Relaxed structures from a DFT study of Si on Ga's site near the interface of Si3N4 on the polar faces of Al0.25Ga0.75N

They can include metastable forms and reference structures, such as a clean host or a free molecule. Learned potentials proposed many of the starting structures, and made any amorphous part.

A periodic cell (Al20Ga54H21N146Si51, net moment 1 μB), relaxed in r2SCAN:
292
Lattice="11.4786 0 0 -0.4415 11.4701 0 -0.3003 -0.2072 23.7841" pbc="T T T"
H 7.238 10.313 0.014
N 10.217 1.205 0.477
N 0.05 6.625 0.526
N 9.188 4.407 0.682
N 6.961 1.981 0.771
N 6.09 5.021 0.768
N 2.127 8.848 0.825
N 10.556 9.674 0.806
N 4.293 11.079 0.78
N 1.64 0.392 0.917
N 3.712 2.823 0.861
N 0.906 3.57 0.875
N 8.29 7.367 0.903
N 5.201 7.999 0.893
N 3.052 5.632 1.033
N 7.451 10.412 0.997
Ga 8.729 2.488 1.253
Ga 10.129 7.853 1.323
Al 9.24 10.962 1.306
Ga 6.531 0.276 1.432
Ga 3.345 0.879 1.436
Al 0.418 1.653 1.35
Ga 5.687 3.199 1.41
Ga 10.958 4.882 1.407
Ga 7.844 5.571 1.449
Ga 1.769 7.011 1.383
Al 0.834 10.161 1.396
Si 2.572 4.069 1.486
Al 4.75 6.224 1.451
Ga 6.963 8.616 1.53
Ga 3.892 9.321 1.488
N 9.218 10.923 3.222
N 0.353 1.732 3.255
N 8.773 2.508 3.257
N 2.558 4.017 3.257
N 10.961 4.828 3.312
N 10.096 7.828 3.282
N 0.858 10.056 3.305
N 6.519 0.198 3.372
N 3.483 0.94 3.37
N 5.647 3.314 3.356
N 7.815 5.54 3.366
N 4.805 6.309 3.357
N 1.735 7.089 3.357
N 6.93 8.599 3.437
N 3.888 9.306 3.409
Ga 1.675 0.421 3.921
Ga 10.081 1.227 3.933
Ga 6.992 2.001 3.945
Al 3.033 5.809 3.908
Ga 10.538 9.637 3.925
Ga 3.905 2.723 3.979
Ga 0.776 3.489 3.955
Ga 9.189 4.275 3.958
Al 6.083 5.048 3.977
Ga -0.046 6.597 3.99
Ga 8.324 7.337 3.976
Al 5.205 8.065 4.009
Al 2.132 8.841 3.99
Ga 7.448 10.42 3.967
Ga 4.341 11.126 4.032
N 2.988 5.813 5.822
N 1.69 0.444 5.886
N 10.093 1.217 5.886
N 6.975 1.947 5.909
N 3.881 2.744 5.909
N 0.779 3.532 5.899
N 9.249 4.292 5.905
N 6.099 5.033 5.856
N -0.033 6.546 5.935
N 8.328 7.351 5.91
N 5.181 8.114 5.885
N 2.16 8.834 5.888
N 10.533 9.64 5.876
N 7.414 10.444 5.918
N 4.361 11.117 5.98
Al 6.54 0.2 6.535
Ga 8.757 2.488 6.514
Ga 5.661 3.251 6.535
Ga 2.562 4.035 6.534
Al 10.98 4.79 6.518
Ga 7.869 5.549 6.501
Ga 4.765 6.306 6.514
Al 1.717 7.078 6.485
Ga 10.107 7.863 6.531
Ga 6.97 8.632 6.505
Al 3.886 9.353 6.523
Ga 9.206 10.905 6.541
Ga 3.447 0.952 6.562
Ga 0.379 1.722 6.556
Ga 0.826 10.13 6.551
N 6.531 0.206 8.437
N 10.993 4.779 8.413
N 7.821 5.545 8.435
N 1.727 7.083 8.374
N 6.94 8.616 8.448
N 3.919 9.32 8.411
N 3.419 0.995 8.524
N 0.416 1.691 8.526
N 8.754 2.493 8.455
N 5.622 3.277 8.491
N 2.609 3.996 8.486
N 4.821 6.307 8.472
N 10.104 7.9 8.471
N 0.847 10.182 8.522
N 9.209 10.906 8.493
Ga 9.198 4.303 9.027
Ga -0.04 6.593 9.024
Ga 8.312 7.352 9.015
Al 5.218 8.082 9.03
Ga 10.085 1.226 9.111
Ga 6.977 1.99 9.092
Al 3.895 2.747 9.11
Ga 0.838 3.506 9.137
Al 6.102 5.025 9.052
Ga 3.018 5.806 9.095
Ga 2.151 8.846 9.112
Ga 7.425 10.4 9.085
Ga 4.306 11.125 9.068
Al 1.716 0.445 9.171
Ga 10.557 9.684 9.189
N 6.126 4.997 10.945
N -0.015 6.637 10.948
N 8.343 7.376 10.924
N 5.21 8.081 10.916
N 3.901 2.759 11.007
N 9.194 4.309 10.951
N 2.964 5.835 11.04
N 7.43 10.407 11.047
N 4.261 11.043 11.009
N 1.688 0.45 11.097
N 10.069 1.291 11.057
N 7.038 1.976 11.065
N 0.818 3.49 11.137
N 2.18 8.799 11.08
N 10.559 9.749 11.209
Ga 10.966 4.863 11.526
Ga 6.465 0.162 11.59
Al 8.786 2.575 11.579
Ga 5.67 3.226 11.632
Ga 7.86 5.616 11.582
Ga 4.783 6.269 11.559
Ga 10.099 7.897 11.6
Ga 6.983 8.593 11.562
Al 3.927 9.262 11.607
Ga 3.476 0.963 11.716
Al 0.351 1.702 11.658
Al 1.67 7.066 11.678
Ga 2.604 4.053 11.787
Ga 9.132 11.019 11.756
Ga 0.942 10.112 11.866
H 0.231 1.515 13.238
H 3.733 1.127 13.296
N 6.095 0.01 13.424
N 8.941 2.947 13.386
N 10.793 5.203 13.454
N 8.074 5.772 13.499
N 5.009 6.113 13.457
N 9.993 7.818 13.495
N 6.98 8.285 13.452
N 1.396 7.152 13.551
N 4.06 8.694 13.558
N 5.577 3.145 13.729
N 2.956 4.278 13.662
N 9.021 0.002 13.808
N 1.581 9.833 13.816
H 6.551 3.394 13.941
H -0.015 4.537 13.871
Si 9.147 4.568 13.935
H 4.263 9.63 13.948
Si 8.396 7.418 14.006
Si 5.491 7.622 14.045
Si -0.213 6.844 14.115
Si 4.56 4.659 14.213
H 0.448 2.66 14.296
Si 2.385 8.346 14.318
Si 5.603 1.346 14.445
H 9.322 10.975 14.355
Si 6.958 11.188 14.487
Si 8.838 1.724 14.566
N 0.556 3.395 15.009
N 7.259 1.39 15.148
Si 2.178 3.904 15.124
Si 0.903 10.611 15.106
N 1.533 0.814 15.377
N 10.677 10.656 15.525
N 9.202 4.326 15.605
N 3.375 2.746 15.716
N 8.466 7.863 15.715
N 4.661 0.47 15.774
N 10.097 1.844 15.768
N 5.691 7.662 15.758
N 6.591 10.184 15.794
N 4.717 4.843 15.947
N -0.379 6.799 15.869
Si 10.618 3.465 16.028
N 2.81 8.053 16.011
Si -0.096 0.817 16.127
Si 3.029 1.184 16.147
H 9.044 5.123 16.206
N 1.958 5.259 16.253
Si 7.038 8.595 16.298
Si 9.809 7.593 16.747
Si 4.548 3.353 16.841
Si 4.375 7.938 16.751
N 1.288 10.033 16.75
Si 5.271 10.872 16.779
H 6.428 2.068 16.925
Si 0.505 5.761 17.004
Si 3.453 5.402 17.057
Si -0.364 10.209 17.146
N 4.248 9.585 17.392
N 11.076 4.221 17.468
Si 2.512 9.176 17.451
N 5.707 2.376 17.586
H 6.813 6.056 17.696
N 2.608 1.358 17.799
N 10.304 8.926 17.791
N -0.143 0.327 17.852
N 9.402 6.445 17.944
N 6.855 0.128 18.036
N 4.063 6.71 17.956
N 7.086 8.775 18.013
N 3.508 4.014 18.062
H 2.046 0.624 18.203
N 0.612 6.755 18.443
H 8.757 2.154 18.465
Si 7.931 6.005 18.65
Si 7.376 10.369 18.737
Si 2.679 2.744 18.795
Si 10.065 3.898 18.903
Si 5.928 1.288 19.013
N 9.639 2.218 18.968
N 8.358 4.441 19.198
Si 10.572 6.524 19.225
N 2.113 8.863 19.191
Si 10.363 0.699 19.263
N 8.982 10.683 19.358
Si 10.115 9.309 19.493
Si 6.505 8.138 19.579
Si 4.279 6.294 19.678
N 4.987 -0.033 19.832
N 1.294 3.044 19.81
Si 1.612 7.282 19.79
N 10.931 4.989 19.936
N 3.794 2.327 20.012
N 5.43 4.919 20.034
N 2.571 5.874 20.13
N 7.503 6.874 20.106
N 4.897 7.938 20.135
N 6.397 2.492 20.235
N 9.908 7.784 20.172
N 6.643 9.769 20.179
Si 7.117 4.056 20.296
N 2.148 0.334 20.373
N -0.023 9.905 20.448
Si 1.721 10.08 20.433
Si 1.13 4.669 20.46
Si 4.896 3.387 20.619
Si 3.776 0.763 20.675
Si 4.79 9.759 20.663
Si 1.123 1.615 20.889
N 10.99 0.959 20.972
H -0.384 10.719 20.962
Si 8.701 7.389 21.322
N 0.716 7.387 21.412
H 0.174 8.251 21.372
N 3.144 9.901 21.532
Si 7.272 10.114 21.776
N 8.385 0.298 22.023
N 7.368 4.32 22.038
N 0.799 4.852 22.181
N 9.556 6.042 22.214
N 8.213 8.762 22.175
N 4.514 3.661 22.283
N 5.536 10.17 22.268
H 7.584 0.848 22.361
N 4.059 0.966 22.369
Si 9.847 1.249 22.386
N 1.668 2.312 22.381
N 10.161 3.05 22.422
H 5.499 6.144 22.402
Si -0.155 6.258 22.488
Si 8.979 4.415 22.694
Si 5.787 4.75 22.798
Si 4.05 10.842 22.816
Si 3.398 2.449 22.893
Si 0.406 3.376 22.902
H 1.897 8.627 23.587
H 10.196 9.446 23.565
H 7.934 7.315 23.676
H 4.94 7.859 23.656

A periodic cell (Al20Ga54H21N146Si51, charge +1), relaxed in r2SCAN:
292
Lattice="11.4786 0 0 -0.4415 11.4701 0 -0.3003 -0.2072 23.7841" pbc="T T T"
H 7.239 10.314 0.014
N 10.206 1.217 0.484
N 0.042 6.623 0.539
N 9.19 4.408 0.689
N 6.965 1.984 0.779
N 6.09 5.026 0.767
N 2.127 8.849 0.823
N 10.555 9.675 0.801
N 4.292 11.085 0.783
N 1.634 0.396 0.917
N 3.716 2.825 0.865
N 0.903 3.574 0.88
N 8.29 7.367 0.906
N 5.202 8.005 0.891
N 3.049 5.635 1.035
N 7.451 10.415 0.997
Ga 8.729 2.498 1.244
Ga 10.125 7.858 1.323
Al 9.239 10.961 1.302
Ga 6.529 0.275 1.427
Ga 3.342 0.883 1.431
Al 0.418 1.66 1.353
Ga 5.687 3.205 1.405
Ga 10.961 4.883 1.405
Ga 7.839 5.572 1.448
Al 4.749 6.229 1.447
Ga 1.768 7.015 1.382
Al 0.834 10.163 1.391
Si 2.574 4.072 1.488
Ga 6.963 8.618 1.527
Ga 3.891 9.325 1.486
N 8.78 2.507 3.244
N 9.218 10.925 3.218
N 0.351 1.737 3.256
N 2.558 4.019 3.258
N 10.96 4.833 3.307
N 10.095 7.831 3.279
N 0.856 10.06 3.301
N 6.519 0.2 3.366
N 3.481 0.942 3.366
N 5.649 3.315 3.35
N 7.816 5.54 3.364
N 4.805 6.312 3.353
N 1.732 7.092 3.354
N 6.932 8.6 3.433
N 3.887 9.309 3.406
Ga 1.675 0.424 3.92
Ga 10.084 1.226 3.934
Ga 6.992 2.002 3.935
Al 3.033 5.813 3.906
Ga 10.538 9.64 3.922
Ga 3.905 2.725 3.977
Ga 0.778 3.493 3.953
Ga 9.19 4.277 3.952
Al 6.081 5.051 3.974
Ga -0.046 6.602 3.991
Ga 8.322 7.338 3.973
Al 5.205 8.068 4.006
Al 2.13 8.844 3.988
Ga 7.446 10.421 3.963
Ga 4.339 11.129 4.029
N 6.098 5.035 5.85
N 2.986 5.816 5.818
N 1.686 0.448 5.881
N 10.09 1.22 5.882
N 6.978 1.951 5.896
N 3.88 2.747 5.903
N 0.777 3.535 5.892
N 9.247 4.291 5.893
N -0.037 6.55 5.93
N 8.328 7.353 5.904
N 5.18 8.117 5.881
N 2.157 8.838 5.884
N 10.53 9.643 5.869
N 7.414 10.446 5.91
N 4.36 11.121 5.974
Al 6.54 0.204 6.529
Ga 8.754 2.49 6.513
Ga 5.66 3.253 6.532
Ga 2.561 4.038 6.532
Al 10.977 4.793 6.516
Ga 7.867 5.551 6.497
Ga 4.764 6.308 6.514
Al 1.715 7.081 6.485
Ga 10.105 7.867 6.531
Ga 6.967 8.634 6.504
Al 3.885 9.355 6.521
Ga 0.824 10.131 6.549
Ga 9.203 10.907 6.54
Ga 3.445 0.954 6.561
Ga 0.377 1.726 6.553
N 6.53 0.209 8.429
N 8.752 2.495 8.449
N 10.989 4.781 8.407
N 7.821 5.546 8.427
N 1.724 7.085 8.37
N 6.939 8.619 8.442
N 3.916 9.323 8.406
N 3.417 0.997 8.516
N 0.412 1.695 8.517
N 5.622 3.277 8.483
N 2.605 3.998 8.479
N 4.819 6.308 8.466
N 10.102 7.903 8.467
N 0.841 10.183 8.515
N 9.207 10.908 8.487
Ga 9.195 4.306 9.029
Ga -0.042 6.595 9.025
Ga 8.31 7.354 9.015
Al 5.215 8.084 9.029
Ga 10.082 1.229 9.11
Ga 6.975 1.991 9.093
Al 3.893 2.749 9.107
Ga 0.835 3.509 9.137
Al 6.101 5.026 9.05
Ga 3.015 5.808 9.095
Ga 2.149 8.849 9.112
Ga 7.422 10.402 9.085
Ga 4.304 11.127 9.067
Al 1.712 0.447 9.167
Ga 10.554 9.686 9.19
N 9.191 4.311 10.949
N 6.123 4.998 10.942
N -0.02 6.639 10.946
N 8.339 7.378 10.921
N 5.206 8.083 10.913
N 3.898 2.76 11.002
N 2.961 5.837 11.038
N 7.425 10.409 11.044
N 4.258 11.046 11.004
N 1.68 0.45 11.087
N 10.065 1.293 11.052
N 7.035 1.979 11.061
N 0.815 3.492 11.131
N 2.175 8.802 11.077
N 10.553 9.751 11.205
Ga 10.963 4.864 11.529
Ga 6.46 0.166 11.592
Al 8.783 2.578 11.581
Ga 5.665 3.226 11.634
Ga 7.856 5.618 11.584
Ga 4.78 6.27 11.56
Ga 10.094 7.897 11.602
Ga 6.979 8.594 11.563
Al 3.924 9.264 11.607
Ga 3.468 0.963 11.714
Al 0.348 1.703 11.657
Al 1.666 7.068 11.679
Ga 2.601 4.054 11.789
Ga 9.126 11.023 11.758
Ga 0.939 10.114 11.868
H 0.229 1.51 13.235
H 3.694 1.117 13.289
N 6.093 0.018 13.425
N 8.94 2.948 13.386
N 10.791 5.204 13.454
N 8.071 5.774 13.498
N 5.006 6.114 13.457
N 9.989 7.821 13.496
N 6.976 8.288 13.451
N 1.392 7.155 13.55
N 4.054 8.698 13.557
N 5.574 3.145 13.73
N 2.952 4.279 13.662
N 9.022 0 13.803
N 1.569 9.837 13.816
H 6.548 3.398 13.941
H -0.018 4.539 13.874
Si 9.144 4.57 13.936
H 4.258 9.634 13.948
Si 8.392 7.42 14.007
Si 5.486 7.625 14.046
Si -0.216 6.846 14.117
Si 4.555 4.661 14.216
H 0.444 2.661 14.301
Si 2.38 8.35 14.318
H 9.321 10.975 14.354
Si 5.613 1.352 14.456
Si 6.957 11.187 14.486
Si 8.841 1.726 14.568
N 0.551 3.398 15.011
Si 2.173 3.907 15.127
Si 0.896 10.615 15.11
N 7.263 1.389 15.152
N 1.528 0.817 15.385
N 10.67 10.661 15.535
N 9.2 4.329 15.605
N 3.371 2.75 15.72
N 8.462 7.864 15.716
N 4.661 0.477 15.776
N 10.094 1.846 15.774
N 5.686 7.664 15.759
N 6.589 10.186 15.795
N -0.383 6.801 15.872
Si 10.614 3.469 16.032
N 4.712 4.846 15.95
N 2.806 8.058 16.011
Si -0.099 0.821 16.137
Si 3.026 1.188 16.151
H 9.036 5.125 16.207
N 1.953 5.262 16.256
Si 7.034 8.596 16.299
Si 9.804 7.595 16.75
Si 4.543 3.356 16.846
Si 4.37 7.941 16.752
N 1.283 10.034 16.754
Si 5.267 10.874 16.78
H 6.426 2.074 16.934
Si 0.501 5.764 17.007
Si 3.447 5.404 17.059
Si -0.368 10.21 17.153
N 4.244 9.588 17.395
N 11.071 4.222 17.474
Si 2.508 9.179 17.453
N 5.703 2.379 17.593
H 6.805 6.057 17.703
N 2.607 1.359 17.805
N 10.298 8.928 17.797
N -0.146 0.328 17.867
N 9.396 6.448 17.947
N 6.852 0.13 18.04
N 4.057 6.714 17.96
N 7.082 8.776 18.016
N 3.502 4.017 18.068
H 2.042 0.625 18.204
N 0.607 6.757 18.45
H 8.757 2.152 18.482
Si 7.926 6.006 18.653
Si 7.372 10.369 18.739
Si 2.671 2.746 18.8
Si 10.062 3.9 18.91
Si 5.927 1.288 19.016
N 9.637 2.219 18.99
N 8.354 4.442 19.203
Si 10.565 6.525 19.227
N 2.108 8.866 19.197
Si 10.356 0.696 19.274
N 8.976 10.682 19.371
Si 10.111 9.309 19.498
Si 6.499 8.139 19.58
Si 4.273 6.297 19.68
N 4.982 -0.03 19.838
N 1.285 3.044 19.82
Si 1.606 7.286 19.795
N 10.925 4.992 19.945
N 3.781 2.334 20.025
N 5.427 4.923 20.044
N 2.564 5.877 20.137
N 7.498 6.877 20.111
N 4.892 7.941 20.139
N 6.391 2.493 20.241
N 9.906 7.784 20.179
N 6.637 9.771 20.183
Si 7.112 4.057 20.297
N 2.141 0.337 20.383
Si 1.716 10.082 20.439
Si 1.126 4.673 20.461
N -0.028 9.905 20.458
Si 4.891 3.389 20.621
Si 3.77 0.767 20.678
Si 4.785 9.759 20.664
Si 1.12 1.617 20.901
N 10.982 0.958 21.002
H -0.391 10.713 20.977
Si 8.695 7.394 21.323
N 0.71 7.393 21.428
H 0.168 8.257 21.382
N 3.14 9.903 21.54
Si 7.267 10.114 21.777
N 8.376 0.304 22.031
N 7.366 4.321 22.045
N 0.796 4.858 22.188
N 9.55 6.047 22.226
N 8.211 8.765 22.185
N 4.512 3.665 22.29
N 5.534 10.171 22.275
H 7.571 0.848 22.365
N 4.056 0.97 22.375
Si 9.825 1.269 22.378
N 1.664 2.315 22.394
N 10.156 3.059 22.43
H 5.499 6.155 22.408
Si -0.161 6.26 22.49
Si 8.976 4.423 22.696
Si 5.784 4.758 22.793
Si 4.047 10.845 22.815
Si 3.398 2.453 22.894
Si 0.406 3.384 22.905
H 1.899 8.627 23.584
H 10.187 9.44 23.561
H 7.936 7.317 23.678
H 4.941 7.865 23.655

A periodic cell (Al20Ga54H21N146Si51, charge +1), relaxed in HSE06:
292
Lattice="11.4786 0 0 -0.4415 11.4701 0 -0.3003 -0.2072 23.7841" pbc="T T T"
H 7.263 10.309 0.014
N 10.211 1.216 0.482
N 0.042 6.621 0.532
N 9.193 4.407 0.686
N 6.969 1.982 0.798
N 6.093 5.023 0.763
N 2.128 8.848 0.83
N 10.559 9.673 0.811
N 4.296 11.079 0.776
N 1.639 0.393 0.93
N 3.719 2.824 0.862
N 0.909 3.574 0.877
N 8.296 7.367 0.907
N 5.206 8.001 0.899
N 3.051 5.633 1.046
N 7.457 10.41 0.999
Ga 8.734 2.496 1.245
Ga 10.129 7.856 1.327
Al 9.245 10.96 1.309
Ga 6.534 0.269 1.426
Ga 3.349 0.88 1.429
Al 0.422 1.657 1.355
Ga 5.689 3.206 1.405
Ga 10.966 4.881 1.399
Ga 7.841 5.572 1.444
Ga 1.768 7.012 1.382
Al 0.837 10.162 1.404
Si 2.577 4.068 1.488
Al 4.753 6.224 1.452
Ga 6.967 8.615 1.531
Ga 3.894 9.321 1.487
N 8.785 2.505 3.245
N 9.221 10.923 3.224
N 0.355 1.736 3.257
N 2.561 4.013 3.257
N 10.963 4.831 3.303
N 10.098 7.827 3.283
N 0.859 10.057 3.311
N 6.522 0.195 3.367
N 3.488 0.94 3.365
N 5.652 3.313 3.351
N 7.82 5.537 3.362
N 4.809 6.309 3.356
N 1.733 7.089 3.353
N 6.936 8.597 3.437
N 3.891 9.307 3.408
Ga 1.682 0.423 3.917
Ga 10.087 1.224 3.935
Ga 6.996 1.999 3.931
Ga 0.78 3.494 3.95
Al 3.035 5.811 3.902
Ga 10.541 9.635 3.925
Ga 3.909 2.723 3.976
Ga 9.194 4.275 3.951
Al 6.086 5.047 3.975
Ga -0.043 6.598 3.992
Ga 8.324 7.334 3.976
Al 5.207 8.065 4.008
Al 2.136 8.839 3.991
Ga 7.447 10.419 3.965
Ga 4.343 11.126 4.03
N 2.989 5.812 5.815
N 1.691 0.446 5.879
N 10.093 1.216 5.882
N 6.981 1.948 5.894
N 3.882 2.744 5.902
N 0.78 3.533 5.89
N 9.249 4.288 5.893
N 6.102 5.032 5.851
N -0.035 6.547 5.931
N 8.331 7.35 5.906
N 5.184 8.113 5.882
N 2.16 8.834 5.885
N 10.532 9.639 5.871
N 7.418 10.442 5.912
N 4.362 11.118 5.974
Al 6.544 0.201 6.529
Ga 8.758 2.487 6.512
Ga 5.662 3.249 6.529
Ga 2.564 4.035 6.529
Al 10.981 4.789 6.516
Ga 7.871 5.548 6.497
Ga 4.767 6.305 6.51
Al 1.719 7.076 6.484
Ga 10.108 7.864 6.532
Ga 6.97 8.632 6.504
Al 3.89 9.351 6.52
Ga 0.827 10.13 6.546
Ga 9.206 10.904 6.54
Ga 3.448 0.951 6.56
Ga 0.381 1.723 6.55
N 6.534 0.206 8.429
N 8.754 2.492 8.448
N 10.992 4.777 8.407
N 7.824 5.543 8.427
N 1.727 7.081 8.37
N 6.942 8.616 8.443
N 3.919 9.319 8.406
N 3.421 0.993 8.514
N 0.414 1.692 8.514
N 5.625 3.274 8.48
N 2.608 3.996 8.476
N 4.82 6.304 8.464
N 10.104 7.899 8.468
N 0.844 10.179 8.511
N 9.209 10.904 8.488
Ga 9.198 4.3 9.027
Al 6.103 5.023 9.049
Ga -0.04 6.591 9.023
Ga 8.311 7.349 9.016
Al 5.219 8.079 9.027
Ga 10.085 1.225 9.107
Ga 6.977 1.989 9.091
Al 3.895 2.747 9.105
Ga 0.839 3.505 9.133
Ga 3.019 5.804 9.094
Ga 2.152 8.845 9.107
Ga 7.424 10.399 9.085
Ga 4.309 11.123 9.064
Al 1.714 0.443 9.162
Ga 10.556 9.683 9.19
N 9.195 4.307 10.948
N 6.125 4.993 10.941
N -0.019 6.634 10.944
N 8.34 7.374 10.921
N 5.209 8.076 10.912
N 10.067 1.289 11.047
N 3.9 2.758 11.001
N 2.963 5.834 11.036
N 7.428 10.405 11.046
N 4.264 11.04 11.002
N 1.683 0.444 11.081
N 7.036 1.975 11.058
N 0.819 3.49 11.124
N 2.175 8.799 11.072
N 10.555 9.747 11.204
Ga 10.967 4.859 11.527
Ga 6.463 0.162 11.594
Al 0.352 1.701 11.646
Al 8.786 2.574 11.576
Ga 5.667 3.222 11.63
Ga 7.859 5.613 11.581
Ga 4.782 6.265 11.56
Ga 10.096 7.892 11.602
Ga 6.981 8.588 11.564
Al 3.924 9.257 11.599
Ga 3.47 0.957 11.705
Al 1.667 7.065 11.677
Ga 2.603 4.05 11.786
Ga 9.129 11.021 11.754
Ga 0.94 10.111 11.864
H 0.24 1.504 13.225
H 3.689 1.111 13.285
N 6.099 0.029 13.428
N 8.945 2.945 13.382
N 10.798 5.198 13.453
N 8.077 5.765 13.494
N 5.011 6.102 13.457
N 1.388 7.157 13.549
N 9.986 7.81 13.494
N 6.975 8.275 13.451
N 4.053 8.687 13.553
N 5.573 3.138 13.735
N 2.951 4.279 13.663
N 9.024 0.005 13.807
N 1.57 9.835 13.814
H 6.543 3.395 13.944
H -0.016 4.535 13.877
Si 9.153 4.565 13.929
H 4.26 9.62 13.941
Si 8.39 7.408 14.006
Si 5.485 7.614 14.043
Si -0.218 6.84 14.114
Si 4.551 4.652 14.219
H 0.455 2.657 14.313
Si 2.379 8.35 14.314
H 9.322 10.984 14.359
Si 5.621 1.358 14.461
Si 6.96 11.196 14.49
Si 8.848 1.728 14.568
N 0.559 3.396 15.017
Si 2.178 3.912 15.132
Si 0.903 10.614 15.111
N 7.27 1.392 15.156
N 1.536 0.815 15.388
N 10.678 10.665 15.532
N 9.206 4.321 15.597
N 3.373 2.755 15.72
N 8.46 7.858 15.715
N 4.667 0.487 15.775
N 10.105 1.847 15.77
N 5.686 7.663 15.755
N 6.591 10.188 15.793
N -0.387 6.796 15.868
Si 10.619 3.469 16.029
N 4.704 4.845 15.953
N 2.808 8.058 16.009
Si -0.089 0.821 16.136
Si 3.033 1.192 16.151
H 9.034 5.112 16.201
N 1.949 5.261 16.263
Si 7.033 8.596 16.292
Si 9.804 7.591 16.746
Si 4.372 7.943 16.748
Si 4.539 3.357 16.849
N 1.284 10.033 16.751
Si 5.271 10.877 16.777
H 6.414 2.063 16.932
Si 0.492 5.762 17.007
Si 3.443 5.406 17.061
Si -0.365 10.21 17.149
Si 2.511 9.176 17.445
N 4.243 9.59 17.384
N 11.066 4.228 17.472
N 5.694 2.373 17.59
H 6.806 6.066 17.708
N 2.607 1.367 17.802
N 10.299 8.926 17.789
N -0.143 0.326 17.863
N 9.401 6.446 17.947
N 6.843 0.131 18.038
N 4.056 6.717 17.957
N 7.08 8.78 18.011
N 3.507 4.021 18.075
H 2.043 0.633 18.2
N 0.605 6.759 18.444
H 8.758 2.159 18.504
Si 7.931 6.01 18.655
Si 7.369 10.372 18.731
Si 2.678 2.747 18.803
Si 10.065 3.907 18.907
Si 5.916 1.293 19.014
N 9.649 2.225 18.986
N 8.358 4.447 19.207
Si 10.568 6.53 19.227
N 2.112 8.864 19.189
Si 10.363 0.698 19.271
N 8.976 10.686 19.359
Si 10.111 9.313 19.486
Si 6.5 8.141 19.573
Si 4.273 6.301 19.675
N 4.986 -0.03 19.837
N 1.293 3.05 19.822
Si 1.605 7.285 19.784
N 10.931 4.997 19.942
N 3.788 2.327 20.024
N 5.427 4.928 20.053
N 2.564 5.88 20.131
N 7.499 6.879 20.109
N 4.894 7.946 20.131
N 6.391 2.503 20.233
N 9.902 7.79 20.175
N 6.64 9.772 20.176
Si 7.109 4.068 20.297
N 2.141 0.338 20.375
N -0.024 9.908 20.439
Si 1.72 10.082 20.424
Si 1.13 4.68 20.459
Si 4.894 3.387 20.621
Si 3.77 0.758 20.68
Si 4.79 9.765 20.656
Si 1.125 1.621 20.896
N 10.989 0.958 21.001
H -0.384 10.715 20.958
Si 8.693 7.395 21.318
N 0.702 7.387 21.408
H 0.154 8.245 21.353
N 3.146 9.916 21.524
Si 7.271 10.111 21.77
N 8.388 0.296 22.035
N 7.367 4.322 22.043
N 0.797 4.857 22.184
N 9.549 6.046 22.22
N 8.205 8.76 22.183
N 4.515 3.659 22.288
N 5.538 10.173 22.265
H 7.582 0.844 22.351
N 4.054 0.967 22.375
Si 9.834 1.266 22.381
N 1.667 2.316 22.392
N 10.16 3.055 22.435
H 5.492 6.151 22.408
Si -0.166 6.255 22.479
Si 8.978 4.421 22.695
Si 5.785 4.754 22.788
Si 4.053 10.844 22.807
Si 3.399 2.452 22.891
Si 0.409 3.383 22.903
H 1.892 8.634 23.593
H 10.196 9.444 23.573
H 7.946 7.322 23.682
H 4.946 7.853 23.664
